Simulation summary

formula & theory & remark & result \\
\hline
dissociation of adsorbed BN into adsorbed B and N on Al-terminated Al3Ti(110) & harmonic transition-state theory on rev-vdW-DF2 & this method missed its lab check on barriers & log10(kf/s⁻¹) at 200 °C 0.2; log10(kf/s⁻¹) at 300 °C 2.4; log10(kf/s⁻¹) at 400 °C 3.9 \\
TiI4* → TiI3* + I* on Si/Ti-terminated Ti5Si3(0001) & harmonic transition-state theory on r2SCAN+rVV10//rev-vdW-DF2 & the same calculation in rev-vdW-DF2 missed its lab check on barriers; run without spin, with rev-vdW-DF2's change with spin added; the program warned about an electronic state; the barrier may be far too high, as the path may not begin at the reactant's lowest pose; it probably has a faster way to split & log10(kf/s⁻¹) at 200 °C 4.0; log10(kf/s⁻¹) at 300 °C 5.4; log10(kf/s⁻¹) at 400 °C 6.5; log10(k_rev/s⁻¹) at 300 °C, per site at unit coverages -15.0; log10 of the reactive sticking probability at 300 °C 0.0 \\